First-principles data

With PBEsol, we obtain for famatinite Cu3SbS4 (-1.5% biaxial strain parallel to (100)) a near-Fermi-level density of states (DOS, window half-width ≈ 0.2 eV) of 0.237 states/eV per atom, an energy relative to the unstrained structure of 2.286 meV per atom and a half-trace of the in-plane stress tensor (compression negative) of -1.223 GPa.

Calculations on hexagonal AgAl in P-6m2, no. 187 (+1.6% biaxial strain parallel to (0001)) with PBEsol yield a perpendicular strain ε⊥ along the (0001) normal of -1.113 %.

Calculations on monoclinic Ga4AlAs5 in Cm, no. 8 (under uniaxial strain of -2% in the [010] direction) with PBE yield a longest center-to-vertex distance in the Al coordination polyhedron of 2.483 Å and an avg. transverse strain εT of 0.451 %.

Calculations on SrTiO3 in R3m (+2.25% biaxial strain in the (11-20) plane) with PBE (remark: doubtful: the cells may differ in a second way, such as a distortion that only some of them made, so their differences needn't come from the stated change) yield a mean nearest-neighbour (NN) spacing of 2.036 Å, a d_min(O–first shell) of 1.868 Å, a longest center-to-vertex distance in the O coordination polyhedron of 2.181 Å and a perpendicular strain ε⊥ along the (11-20) normal of -1.072 %.